Computed values

The reaction Mo(CO)6 → Mo(CO)5* + CO* at a full inhibitor layer of butylphosphonic acid (bound by BuPO3H2 → PC4H10O3* + ½ H2; 5.9 per nm²), less one molecule per cell, on clean Mo(110) surface (1.54 nm² cell, gas at 10 Pa) was studied in transition-state theory on rev-vdW-DF2//r2SCAN+rVV10 (remark: not checked against measurements; from a constrained structure, not a true saddle; the final products' energy is unknown; the reference layer relaxed to a lower form; with estimated vibrations), where its lg(r_net / s⁻¹) per site, competing pathways excluded, T = 150 °C equals -86.7, its lg(r_net / s⁻¹) per site, competing pathways excluded, T = 250 °C equals -70.8 and its lg(r_net / s⁻¹) per site, competing pathways excluded, T = 350 °C equals -60.0.
Within RPBE ΔSCF on r2SCAN+rVV10 geometries, a C atom (bonded to 2 H, C and Ru; one of 2 alike) of gaseous (2,4-dimethylpentadienyl)(ethylcyclopentadienyl)ruthenium (Ru(EtCp)(dmpd)) (isolated molecule) (remark: its lab check passed, but lacked some of these elements) is found to have a C 1s binding energy (referenced to the vacuum level, calibrated to one measured line) of 289.00 eV and a C 1s binding energy shift relative to C bonded to 4 H in gas-phase CH4 of -1.84 eV.